{"compound": "SiH3(NMe2) adsorbed on fluorinated monoclinic HfO2(-111), with 18.3 F per nm²", "system": "coverage 0.76 per nm², intact", "method": "r²SCAN+rVV10", "remark": "not checked against measurements; the surface is metastable, as it has a lower form; a bond of the surface opens", "adsorption energy (negative if bound) [eV]": -0.87}
{"compound": "Mo(110)-(2×1)-O (0.5 ML, threefold hollow sites)", "system": "reaction BuSH → SBu* + H* (by S-H scission, with the H going to the surface's O; BuSH = butanethiol), 10 Pa gas pressure, 1.12 nm² cell", "method": "transition-state theory on rev-vdW-DF2//r²SCAN+rVV10", "remark": "this method missed its lab check on sticking probabilities; the product can fall back, so it assumes a further step that takes 1 s", "log10 of the net rate per site in s⁻¹, ignoring competing reactions (150 °C)": 2.9, "log10 of the net rate per site in s⁻¹, ignoring competing reactions (250 °C)": 0.5, "log10 of the net rate per site in s⁻¹, ignoring competing reactions (350 °C)": -1.8, "log10 of the net rate per site in s⁻¹, ignoring competing reactions (450 °C)": -3.4}
{"compound": "HfZrO4", "space_group": "Cmmm", "system": "Ta on Hf's site", "method": "r²SCAN with HSE06 band edges", "remark": "a further charge may be stable; this method missed its lab check", "highest stable charge [e]": 1}
{"compound": "wurtzite ZnO alloyed with Mg at 33.3% of the cation sites", "system": "(0001) film, in-plane biaxial strain +2%, a single quasi-random Zn32Mg16O48 configuration", "method": "r²SCAN+rVV10", "density [g/cm³]": 4.728, "effective polar phonon frequency (perpendicular to c) [cm-1]": 429, "effective polar phonon frequency (along c) [cm-1]": 377}
{"compound": "amorphous indium-zinc oxide (5:1 In:Zn)", "system": "O atom (bonded to 2 In and 2 Zn at 2.00 to 2.17 Å), pristine, quenched model 2", "method": "r²SCAN with semicore states", "remark": "such values missed their lab check; a learned potential made the glass", "quadrupole coupling C_Q of ¹⁷O [MHz]": -1.83}
{"compound": "Ir", "space_group": "Fm-3m, no. 225", "system": "compressive loading in the [110] direction, uniaxial stress state", "method": "DFT (r2SCAN)", "remark": "not checked against measurements; approximate; only a few wavevectors were tested", "true stress at the first instability (by a soft phonon) [GPa]": 111.3, "engineering compressive strain at the first instability [%]": 10.9}
{"compound": "adlayer of tmm on Ru/Si-terminated CsCl-type RuSi(110)", "system": "0.97 nm² cell, tmm: trimethylenemethane", "method": "rev-vdW-DF2", "remark": "not checked against measurements", "mean formation energy per adsorbate (1.0 per nm², against CH4(g) and H2(g)) [eV]": 3.47, "mean formation energy per adsorbate (2.1 per nm², against CH4(g) and H2(g)) [eV]": 3.51, "mean formation energy per adsorbate (3.1 per nm², against CH4(g) and H2(g)) [eV]": 3.68, "mean formation energy per adsorbate (4.1 per nm², against CH4(g) and H2(g)) [eV]": 4.20, "mean formation energy per adsorbate (5.1 per nm², against CH4(g) and H2(g)) [eV]": 4.73}
{"compound": "OH-terminated Cu2O(100) (5.6 bridging groups per nm², a model for native Cu oxide) relative to OH-terminated amorphous SiO2 (4.1 groups per nm²)", "system": "initial uptake of tricarbonyl(trimethylenemethane)ruthenium after the inhibitor butylphosphonic acid (100 Pa; a layer with a one-molecule gap in each cell wherever it stays), precursor partial pressure 10 Pa", "method": "transition-state theory on rev-vdW-DF2//r²SCAN+rVV10 (no better than guessing on published processes)", "remark": "this method missed its lab check on sticking probabilities; first steps on ideal surfaces, not a film's selectivity; one patch of a glass that a learned potential made; the reference surface relaxed to a lower form; the slab has a lower form; this approach missed its lab check on selectivity; uptake on SiO2 may be too high; uptake on oxidised Cu is rough", "log10 of the uptake rate on oxidised Cu over that on SiO2 (150 °C)": -29.8, "log10 of the uptake rate on oxidised Cu over that on SiO2 (250 °C)": -24.0, "log10 of the uptake rate on oxidised Cu over that on SiO2 (350 °C)": -20.1}
{"compound": "SiO2 on (11-20)-oriented SiC (4H polytype)", "system": "O atom (bonded to 1 C at 1.20 Å; bonded to the added C; 1.8 Å into the amorphous SiO2 from the interface) at interstitial C (charge 0; 0.8 Å into the amorphous SiO2 from the interface) in a stack", "method": "PBEsol ΔSCF on HSE06 geometries", "remark": "atoms' shifts narrowly missed their lab check; one small model of the interface; atoms move off their sites", "core-level O 1s binding-energy shift (relative to the same atom without the defect) [eV]": -0.91, "initial-state part of the O 1s shift (relative to the same atom without the defect) [eV]": -0.72, "final-state (screening) part of the O 1s shift (relative to the same atom without the defect) [eV]": -0.19}
{"compound": "initially bare Cu(111), after adsorbing 13.7 S per nm²", "system": "0.66 nm² cell", "method": "rev-vdW-DF2//r²SCAN+rVV10", "remark": "a rebuilt layer, which a real surface needn't reach; r2SCAN+rVV10 missed its lab check on level shifts", "work function [eV]": 5.25, "change in work function from the unmodified surface [eV]": 0.19}
{"compound": "reaction (EtCp)* → cyclo[C(CHCH3)CHCHCHCH]* + H* on Si-terminated CoSi2(111)", "method": "RPBE//rev-vdW-DF2", "remark": "not checked against measurements", "reaction energy (each species adsorbed separately) [eV]": 0.11}
{"compound": "a Si dangling bond (backed by two Si and one Ge) near the interface of SiO2 on Si0.75Ge0.25(110) strained to Si", "system": "0.9 Å into the Si0.75Ge0.25 from interface 2", "method": "TASK", "remark": "one site in one model; shallow levels aren't counted", "stable charge with the Fermi level at the VBM of Si0.75Ge0.25 [e]": 0.00, "stable charge with the Fermi level at the CBM of Si0.75Ge0.25 [e]": -1}